Computed values

Compound  Case  Method  Remark  Result
a-InGaZnO₄ (cooling rate 3 K/ps)  Ga atom (bonded to 4 O at 1.83 to 1.86 Å), non-defective cell, melt-quench realization 5  HSE06 on r2SCAN geometries  such values missed their lab check; a learned potential made the glass; the sign means little, as η is near 1  ⁷¹Ga quadrupolar coupling constant C_Q -10.8 MHz
amorphous HfO2 with 6.7 OH per nm²  reaction [C2H3O2]* + Hf(NEtMe)4 → NEtMe* + [C2H3O2]Hf(NEtMe)3* (Hf(NEtMe)4 = tetrakis(ethylmethylamido)hafnium) at a full inhibitor layer of acetic acid (bound by AcOH + OH* → C2H3O2* + H2O; 6.7 per nm²), less one molecule per cell,, 1.19 nm² cell  ωB97M-V//r2SCAN+rVV10  not checked against measurements; one patch of a glass that a learned potential made  energy change of reaction from isolated reactants to adsorbed products 0.32 eV
subsurface interstitial H under the Ni-terminated δ-Ni2Si(100) surface  axes b < a < c, 1.9 H atoms/nm², most stable site up to 2.15 Å deep  r2SCAN+rVV10 on rescaled rev-vdW-DF2 geometries  the same calculation in rev-vdW-DF2 missed its lab check on pure metals  energy relative to the H adatom 0.90 eV
bare CoSi2(111), ending in a Si-Co-Si trilayer  C atom (bonded to 2 H, C and S) of intact adsorbed EtSH, coverage 0.91 per nm²  PBEsol ΔSCF on r2SCAN+rVV10 geometries  not checked against measurements  core-level C 1s binding-energy shift (relative to C bonded to 2 H, C and S in gaseous EtSH, after adding the adsorbate-free surface's work function) -1.49 eV
O migration toward the interior of NiSi at its Ni/Si-terminated (111) facet  axes b < a < c, the most weakly bound atom of an adsorbed layer of 10.4 O atoms/nm² (8 per cell), with the others left on the surface, from its most stable site on the surface to that up to 2.15 Å deep  rev-vdW-DF2 + harmonic transition-state theory  not checked against measurements; the layer reconstructs the surface, and other reconstructions may be lower; the saddle leads to a state with another adatom moved  decimal logarithm of the rate constant k in reciprocal seconds at 200 °C -0.3; decimal logarithm of the rate constant k in reciprocal seconds at 300 °C 2.0; decimal logarithm of the rate constant k in reciprocal seconds at 400 °C 3.7
the reaction SiBr2N(CH3)2* → SiBrN(CH3)2* + Br* on Si-terminated TiSi(210) (axes b < c < a)  -  harmonic transition-state theory on rev-vdW-DF2  this method missed its lab check on barriers  decadic logarithm of the forward rate coefficient in s⁻¹ at 200 °C 12.3; decadic logarithm of the forward rate coefficient in s⁻¹ at 300 °C 12.3; decadic logarithm of the forward rate coefficient in s⁻¹ at 400 °C 12.3; log10(k_rev/s⁻¹) at 300 °C, per site at unit coverages 10.9
Ir(111), with a quarter layer of O in fcc hollows (2×2)  C atom (bonded to 3 H and C; 3.7 Å above the adsorbate-free surface's top heavy atom) of intact adsorbed Ru(EtCp)2, coverage 0.98 per nm²  r2SCAN ΔSCF on r2SCAN+rVV10 geometries  not checked against measurements; partly dissociated, with a bond stretched by over 18%  initial-state part of the C 1s shift (relative to C bonded to 3 H and C in gaseous Ru(EtCp)2, after adding the adsorbate-free surface's work function) 1.81 eV
amorphous-phase GeO₂  reaction Ge-O + HF → Ge-F + H-O of one molecule with one Ge-O bond, minimum encountered when sampling such bonds  rev-vdW-DF2 on r2SCAN+rVV10 geometries  the same calculation in r2SCAN+rVV10 missed its lab check on reaction energies; a learned potential made the glass  overall reaction energy from the free gas molecule and guest-free glass to the product (negative if downhill) -0.89 eV